DFT results

Crystal	Space group	System	Theory	Remark	Effective mass of electrons [m_0]
MgZn₂Se₃	I4̄m2	-	HSE03	-	0.15
Ba3WO6	R-3	-	GGA-PBEsol	-	1.01
Y₂NiZnO₆	R3̄	-	HISS	-	1.47
TaS₂H	R3m	-	LDA (VWN)	doubtful	0.40
Cu2ZnSiSe4	Fmm2	-	GGA-PBEsol	-	0.07
K3InBr4	I4/mmm	-	GGA-PBEsol	-	0.39
ordered Cd₀.₆Zn₀.₄S₀.₄Se₀.₆	R3m	-	r2SCAN meta-GGA	-	0.13
Ta2Cr2O11	R-3m	sheet, 1 layer	rVV10	-	0.81